Simulation summary

Sr2ZrRuO6 in I4/m, +1% biaxial strain in the (001) plane | PBEsol | ε_⊥ (normal to the (001) plane): -0.537 %
Cd2SSe in P4/mmm, +1% biaxial strain parallel to (001) | PBEsol | ε_⊥ (normal to the (001) plane): -0.723 %